DFT results

[GGA-PBEsol] Pt₅PdGe₃ (space group Amm2, No. 38), (010) face, 5.9 Å film: work function = 5.13 eV
[GGA-PBEsol] NiPtGeSi (space group Pmc2₁, No. 26), (010) face, 11.8 Å film: surface energy = 1.99 J/m2
[PBE+D3(BJ)] Sn4S7Se (space group P3m1), Cl substituting for S (site 7 of 7), 1 in 21: substitution energy = -0.14 eV
[GGA-PBEsol] NiPd₂PtSi₄ (space group P4mm, No. 99), under -2.4% of biaxial strain in the (001) plane: density of states within about 0.4 eV of the Fermi level = 0.254 states/eV per atom
[GGA-PBE] pyrite-type SnO₂, (001) face, 7.7 Å film: electron affinity = 6.70 eV; vs experiment: SnO2 (P42/mnm): electron affinity 4.9 eV
[SevenNet-0 (machine-learned potential)] ZrHfO₄ (space group Pc, No. 7), neutral zirconium vacancy (V_Zr), 24-atom cell, from the pure elements: formation energy = 15.15 eV
[GGA-PBEsol] Li₅PCl₂ (space group P2/m, No. 10), neutral lithium vacancy (V_Li) (site 3 of 5), 32-atom cell (remark: doubtful): net spin moment of the cell = 0.052 μB, largest spin moment on one atom = 0.011 μB
[PET-OMAD-S (machine-learned potential)] Pb₂Si₄C₅Ge (space group Cm, No. 8) (remark: doubtful: the cells may differ in a second way, such as a distortion that only some of them made, so their differences needn't come from the stated change): formation energy = 0.53 eV/atom
[HSE] In4As3P (space group P-43m), neutral O interstitial, 32-atom cell: calculated widest gap near the Fermi level = 0.613 eV, calculated gap between filled and empty levels = 0.613 eV
[DFT-LDA] Hf₂S₃Se (space group P3m1, No. 156): calculated widest gap near the Fermi level = 0.380 eV, calculated gap between filled and empty levels = 0.380 eV
[GGA-PBE] GaIn₃O₆ (space group R3, No. 146), indium-site zinc (Zn_In) (site 3 of 3), 1 in 12: substitution energy = 2.37 eV
[GGA-PBEsol] NbSbF (space group R3m, No. 160), (112̄0) face, 7.6 Å film: density of states within about 0.2 eV of the Fermi level = 0.624 states/eV per atom